compound, case, functional, remark, ⁹¹Zr Fermi contact term A_iso [MHz]
monoclinic zirconia, "Si-for-Zr substitution paired with a H interstitial defect (Si_Zr–H_i), charge 0, spin 1/2, about C1 symmetry, nucleus: Zr with 7 O at 2.04 to 2.27 Å, 3.37 Å from the atom with the most spin", PBEsol on HSE06 geometries, this charge is never the stable one; the isotropic part is numerically unsure by about 3 MHz; the isotropic part lacks core polarization, -6.91